Calculated properties

Crystal & Space group & System & measured & Method & Remark & Result \\
\hline
TaNbAs2 & Pc & - & - & PBEsol+DMFT & - & largest persistent d-electron local moment in the paramagnet 0.000 μB; largest instantaneous d-shell magnetic moment 1.727 μB; quasiparticle mass renormalization 1.047 \\
stishovite (SiO2) & P42/mnm & - & a = 4.179, c = 2.665 Å (stishovite, 298 K, X-ray diffraction), density 4.287 g/cm³ (stishovite, calculated from cell) & r2SCAN & - & cell length a 4.183 Å; c-axis length 2.673 Å; theoretical density 4.266 g/cm3; mean nearest-neighbour distance 1.762 Å; minimum distance from O to its nearest neighbors 1.762 Å; maximum first-shell bond length around oxygen 1.810 Å \\
WVZrSnS8 & P-1 & - & - & HSE06 & - & heat of formation -0.8 eV/atom \\
SnTi$_2$LaC & P4/mmm & - & - & PBEsol & - & magnetic moment 0.2 μ_B/atom \\
Pb$_3$La & R$\bar{3}$m & - & - & HISS & doubtful & density of electronic states g(E) within roughly 0.4 eV on either side of the Fermi level 0.547 states/eV per atom \\
CdSe & Fm-3m & -2.4% biaxial strain in the (110) plane & unstrained CdSe (hexagonal, P63mc): band gap 1.7 eV & HSE06 & doubtful & calculated band gap E$_g$ 0.4 eV \\
ordered BeS$_{0.5}$Te$_{0.5}$ & I$\bar{4}$2d & - & - & GAM & - & K$_0$ 66 GPa \\
ordered Mg$_{0.5}$Cd$_{0.5}$Se & Cm & P = 1 GPa & - & evGW@r2SCAN & - & calculated band gap E$_g$ 3.2 eV \\
IrBaAsO$_6$ & P312 & - & - & r2SCAN & - & volume per atom 14 Å³ per atom \\
SrCa2Se3 & Immm & - & - & HSE06 & - & calculated band gap E$_g$ 3.0 eV \\
ordered Ba$_{0.5}$Sr$_{0.5}$AlGaO$_4$ & P$\bar{3}$ & - & - & r2SCAN & - & ε$_s$ 14 \\
MgCu4Al & F-43m & - & - & rVV10 & - & density of electronic states g(E) within roughly 0.2 eV on either side of the Fermi level 0.472 states/eV per atom \\